Simulation summary

Ba₂CaS₃ in P3̄m1 was studied in WC, where its bulk modulus K equals 50 GPa.

Within r2SCAN meta-GGA, NaLaTl2I6 in R3 is found to have a bulk modulus K of 14 GPa.

ordered LaP₀.₂Sb₀.₈ in I4/mmm was studied in PET-OMat-S (machine-learned potential), where its bulk modulus K equals 53 GPa.

BaLuTe₂H in P4/mmm was studied in GGA-PBEsol, where its bulk modulus K equals 45 GPa.

Cu4Cd3GeBi4 in P-43m was studied in PET-OMAD-S (machine-learned potential), where its bulk modulus K equals 67 GPa.

Within r2SCAN meta-GGA, Ba₂WInO₆ in Fm3̄m (at the lattice parameters of Ba₂WAlO₆) is found to have a bulk modulus K of 284 GPa.

Within SevenNet-l3i5+D3(BJ) (machine-learned potential), Zn₃Be₂S₄Se in I4̄m2 is found to have a bulk modulus K of 82 GPa.

Within SevenNet-0 (machine-learned potential), ZnAg₇ in Fm3̄m is found to have a bulk modulus K of 87 GPa.

CaSnS₂ in P4/mmm was studied in r2SCAN meta-GGA, where its bulk modulus K equals 60 GPa.

Within GGA-PBEsol, Rb₃PoF in Pm3̄m is found to have a bulk modulus K of 19 GPa.

Within r2SCAN meta-GGA, Rb5AgAs2 in R-3m is found to have a bulk modulus K of 18 GPa.

Within PET-OMat-S (machine-learned potential), TiFeNi₂ in I4/mmm is found to have a bulk modulus K of 158 GPa.